Formula & Space group & System & Method & Remark & Result \\
\hline
HfCuSi & Pnma, No. 62 & r2SCAN structure, axes b < a < c & PBEsol & - & ballistic conductance per unit area across the (001) plane 0.346 ×10¹⁵ S/m²; ballistic conductance per unit area across the (100) plane 0.487 ×10¹⁵ S/m²; ballistic conductance per unit area across the (010) plane 0.366 ×10¹⁵ S/m²; ballistic conductance per unit area across the (110) plane 0.396 ×10¹⁵ S/m²; ballistic conductance per unit area across the (101) plane 0.450 ×10¹⁵ S/m²; ballistic conductance per unit area across the (011) plane 0.368 ×10¹⁵ S/m² \\
gas-phase reaction Cr(acac)3 + H2O → Cr(OH)(acac)2 + Hacac & - & acac: acetylacetonato & ωB97M-V//PBE0-D3(BJ) & not checked against measurements & ΔH_298K for the reaction 133.8 kJ mol⁻¹; Gibbs energy change on reaction at 298 K and 1 bar 112 kJ mol⁻¹; Gibbs energy change on reaction at 500 K and 1 bar 96 kJ mol⁻¹; Gibbs energy change on reaction at 700 K and 1 bar 80 kJ mol⁻¹ \\
Au adatom on a freestanding GaSe monolayer & - & - & rev-vdW-DF2 & such values missed their lab check & trap level Et − Ev (+/0) 0.65 eV; trap depth Ec − Et (+/0) 1.21 eV; ε(+1/0) vs. vacuum -5.37 eV; trap level Et − Ev (0/−) 1.69 eV; trap depth Ec − Et (0/−) 0.17 eV; ε(0/-1) vs. vacuum -4.33 eV \\
gaseous ScCl & - & name: scandium monochloride & binary-encounter-Bethe (BEB) theory on Hartree-Fock orbitals with an ωB97M-V threshold & not checked against measurements; its ionization threshold is unsure; Hartree-Fock's electronic state may differ from DFT's; a ground state's spin is unsure; spin-contaminated & ⟨σ_ion v⟩ for Maxwellian electrons at kT_e = 2 eV 1.5e-15 m³/s; ⟨σ_ion v⟩ for Maxwellian electrons at kT_e = 3 eV 6.3e-15 m³/s; ⟨σ_ion v⟩ for Maxwellian electrons at kT_e = 5 eV 2.4e-14 m³/s; ⟨σ_ion v⟩ for Maxwellian electrons at kT_e = 10 eV 8.3e-14 m³/s \\
β-SiC & - & Fe_Si, in its lowest form at each charge & r2SCAN & not checked against measurements & elastic dipole P at charge -1, Fermi level at the valence band maximum, with Pij = P δij (positive for expansion of the host) 6.0 eV \\
exchange reaction MoF6(g) + AlH(CH3)2(g) → MoHF5(g) + Al(CH3)2F(g) & - & - & ωB97M-V//ωB97X-D3(BJ) & not checked against measurements & 298 K reaction enthalpy -84.3 kJ mol⁻¹; Gibbs free energy change for the reaction at 100 °C and 1 bar -93.8 kJ mol⁻¹; Gibbs free energy change for the reaction at 200 °C and 1 bar -96.2 kJ mol⁻¹; Gibbs free energy change for the reaction at 300 °C and 1 bar -98.5 kJ mol⁻¹; Gibbs free energy change for the reaction at 400 °C and 1 bar -100.8 kJ mol⁻¹ \\
beta-Ga2O3 & - & N_i, net spin 1 μB at charge +2 and 2 μB at charge +1, in a metastable form at charge +2 & DD-r2SCAN & such values missed their lab check & PL band width W(0 K) for electron capture by the +2 state 0.51 eV \\
Si-monolayer-covered Ge(001)-(2×1), H-terminated except at the reaction site & - & reaction Cl* + H* → HCl(g) (recombinative desorption) at neighbouring atoms of two dimers in one row (Si-Cl and Si-H), 2.56 nm² cell & transition-state theory on HSE06-D3(BJ)//r2SCAN+rVV10 with a ωB97M-V cluster correction & r2SCAN+rVV10 missed its lab check on barriers; a state with two lone dangling bonds may have a lower, spin-polarized form; the products lie above the transition state; the saddle may be that of another motion & log10 of the rate constant in s⁻¹ at 300 °C -14.1; log10 of the rate constant in s⁻¹ at 400 °C -10.0; log10 of the rate constant in s⁻¹ at 500 °C -7.0 \\
(311)-oriented TiC surface & Fm-3m, No. 225 & 15.7 Å slab, cut between atomic planes 0.65 Å apart, with C outermost on one side and Ti on the other, reconstructed in a cell of 5.30 × 6.12 Å at 107°, on the side cut with Ti outermost, for the C atom 0.44 Å below the outermost atom & r2SCAN & may depend on the slab's thickness; r2SCAN probably overstates the clean faces' magnetism & QTAIM atomic charge -1.83 e; d_min(C-Ti) 2.03 Å; atomic magnetic moment 0.04 μB \\
self-standing CeO2(110) film of 8 cationic layers derived from the bulk Fm-3m fluorite structure & - & bare & one-shot HSE06 on r2SCAN+rVV10 orbitals and geometries & not checked against measurements; the k-mesh can miss a band edge & average ionization potential of the two surfaces 5.68 eV \\
step NH3* + O* → NH2* + OH* on Al3Ti(110) with Al termination & - & - & RPBE//rev-vdW-DF2 & the barrier may be too low, as DFT didn't follow the whole path & activation energy relative to the separately adsorbed reactants 0.99 eV \\
Y2Ni3Si5 & Ibam, No. 72 & r2SCAN structure, axes c < a < b & r2SCAN + Boltzmann transport with a constant mean free path & not checked against measurements & transverse orbital magnetoresistance ratio averaged over three axes for field times mean free path of 100 T nm 4.4 %; transverse orbital magnetoresistance ratio averaged over three axes for field times mean free path of 1000 T nm 95 %; longitudinal orbital magnetoresistance Δρ/ρ at Bℓ = 100 T nm, averaged over three axes 2.0 %; longitudinal orbital magnetoresistance Δρ/ρ at Bℓ = 1000 T nm, averaged over three axes 33 % \\
amorphous mixed oxide of indium, gallium and zinc in the atomic proportions 2:1:2 & - & Zn atom (bonded to 4 O; 3.06 Å from the defect) at an O vacancy (charge 0; the missing O was bonded to 2 In and 2 Zn; nearest metals In at 2.0 Å, In at 2.2 Å, Zn at 2.6 Å, Zn at 3.1 Å and In at 3.7 Å) & LAK on r2SCAN geometries & such values missed their lab check; a learned potential made the glass; it may ionize in a larger cell & nuclear quadrupole coupling constant C_Q of ⁶⁷Zn 26.3 MHz \\
Hf(NEtMe)4 adsorbed on α-cristobalite SiO2(101) with 4.9 single silanols per nm² & - & coverage 0.61 per nm², intact & r2SCAN+rVV10 & at best metastable, as a reacted form is lower in r2SCAN+rVV10 & d_min(H···N) for O-H···N hydrogen bonds donated by the surface 1.62 Å; largest change in d(Hf–N) from the free to the adsorbed molecule 0.104 Å; largest change in d(C–N) from the free to the adsorbed molecule 0.017 Å \\
hydrogen-free a-SiOC containing 9 at.% carbon (Si42C10O64 cell) & - & reaction Si-O + H2 → Si-H + H-O of one molecule with one Si-O bond, at one 1.63 Å bond picked as typical, with the attacked Si bonded to 4 O, and the leaving O to 2 Si at an angle of 134° to the bond & r2SCAN+rVV10 & this method missed its lab check on reaction energies; the glass is a bond-switching model & reaction energy ΔE referenced to the isolated molecule and the bare glass, negative if favorable 1.65 eV \\
am-InGaZnO4 & - & Ga atom (bonded to 4 O; 3.97 Å from the defect) at interstitial H (charge -1; as H on metal; nearest metals Zn at 1.6 Å, In at 2.1 Å, Zn at 2.8 Å, In at 3.0 Å and Ga at 3.3 Å) & r2SCAN & not checked against measurements; a learned potential made the glass; usually not the lowest form at this charge; without the cell's charged background, about 0.2 eV higher per unit of positive charge; with the core hole its sign may differ & Ga 1s binding energy shift without final-state effects, relative to the Ga average in the defect-free film -0.08 eV; Ga 1s BE shift (initial state only, same atom, defective minus pristine) 0.18 eV \\